compound, space group, theory, result
AgGa3, Pmm2, r2SCAN, unscreened intraband plasma energy 8.15 eV; minimum Drude plasma frequency over polarization directions 6.12 eV; lowest plasmon energy ħω_pl 12.75 eV; negative of the ratio of the real to the imaginary part of the permittivity at 633 nm 0.73; total solar absorptance of an opaque surface 19 %; daylight transmittance of a 10 nm film 9 %
Sr₂MgAu₃Sb₄ (strontium magnesium gold antimonide), "P-4m2, tetragonal", r²SCAN+rVV10, unscreened intraband plasma energy 4.12 eV; minimum Drude plasma frequency over polarization directions 0.88 eV; lowest plasmon energy ħω_pl 12.18 eV; total solar absorptance of an opaque surface 51 %; daylight transmittance of a 10 nm film 27 %; width of the hyperbolic region 0.78 eV
Cu₅Au₄ intermetallic, "I4/mmm, tetragonal", r2SCAN, unscreened intraband plasma energy 7.27 eV; minimum Drude plasma frequency over polarization directions 7.12 eV; negative of the ratio of the real to the imaginary part of the permittivity at 633 nm 1.1; total solar absorptance of an opaque surface 22 %; daylight transmittance of a 10 nm film 41 %; width of the hyperbolic region 0.00 eV
Ta2Co, I4/mcm, r2SCAN, unscreened intraband plasma energy 3.63 eV; minimum Drude plasma frequency over polarization directions 3.52 eV; lowest plasmon energy ħω_pl 20.73 eV; negative of the ratio of the real to the imaginary part of the permittivity at 633 nm 0.05; total solar absorptance of an opaque surface 38 %; daylight transmittance of a 10 nm film 17 %